1. Hf3Zr3VBi2 [No. 157], v_Zr⁰ center, supercell of 27 atoms: EV93 (remark: doubtful: the average over energy may be far from the value at the Fermi level itself, and can even change the other way) density of states within about 0.4 eV of the Fermi level 0.824 states/eV per atom